Computed values

formula, space group, method, remark, result
CrSiO3, Pmma, r2SCAN+rVV10, not the ground state, volume 11.9 Å³ per atom
In2Sn7, P-31m, TM, -, density of states within about 0.2 eV of the Fermi level 0.455 states/eV per atom